Simulation summary

At the PBEsol+DMFT level, a neutral Ta vacancy defect (next to 1 Co, 4 Mo and 3 Ru) in Ta4Mo2RuCo (#166) (32 atoms per supercell) shows a largest lasting magnetic moment of any d shell in the paramagnetic regime of 0.521 μB and a highest instantaneous on-site magnetic moment of the d electrons of 1.690 μB.

According to PBEsol+DMFT, VMn2Ga (#225) has a largest lasting magnetic moment of any d shell in the paramagnetic regime of 1.678 μB, a highest instantaneous on-site magnetic moment of the d electrons of 2.607 μB and an effective mass enhancement of 3.261.